1. one Ru atom on free-standing pristine monolayer 1H-NbS2: rev-vdW-DF2 (remark: not checked against measurements) out-of-plane migration barrier through the layer from the landing site 1.88 eV, penetration barrier through the sheet from the most stable site 2.83 eV
2. one Pd atom on free-standing monolayer 1H-MoS2 with a 21.8° tilt boundary of pentagons and heptagons, with S-S bonds: rev-vdW-DF2 on r²SCAN+rVV10 geometries (remark: not checked against measurements; a trap on the path costs more to leave; assumes that the spin changes freely; leaving the opening costs more) out-of-plane migration barrier through the layer from the landing site 0.64 eV
3. Sn (single atom) / free-standing 1L h-BN with one V_B: rev-vdW-DF2 on r²SCAN+rVV10 geometries (remark: not checked against measurements; the path didn't fully converge; leaving the opening costs more) out-of-plane migration barrier through the layer from the landing site 3.74 eV
4. lone Sb atom on a substrate-free pristine 1H-WSe<sub>2</sub> single layer: RPBE on r²SCAN+rVV10 geometries (remark: not checked against measurements; assumes that the spin changes freely) out-of-plane migration barrier through the layer from the landing site 5.74 eV
5. Ti single atom + 21.8° 5/7 tilt GB (N-N bonds) in free-standing h-BN monolayer: RPBE on r²SCAN+rVV10 geometries (remark: not checked against measurements; a lower path may be missing; a trap on the path costs more to leave; from below, a trap on the path costs more to leave; the highest hop lies on one face, not in the crossing) activation energy for passing through the sheet from above, starting from the landing site 0.91 eV, energy barrier for penetration through the sheet from below, measured from the landing site 0.96 eV
6. one Mn atom on free-standing monolayer 1T-HfSe2 with two Se vacancies, one in each face and as close as they can be: rev-vdW-DF2 on r²SCAN+rVV10 geometries (remark: not checked against measurements; the top is a crossing of two electronic states; the empty opening is metastable; assumes that the spin changes freely) out-of-plane migration barrier through the layer from the landing site 1.10 eV
7. one Ni atom on free-standing 1H-MoS<sub>2</sub> single layer with one column of S (upper and lower) substituted by O: HSE06+rVV10 on r²SCAN+rVV10 geometries (remark: not checked against measurements; assumes that the spin changes freely) out-of-plane migration barrier through the layer from the landing site 3.00 eV
8. one Nb atom on free-standing monolayer 1H-WS2 with two neighbouring empty S columns: r²SCAN+rVV10 (remark: not checked against measurements; leaving the opening costs more) out-of-plane migration barrier through the layer from the landing site 2.69 eV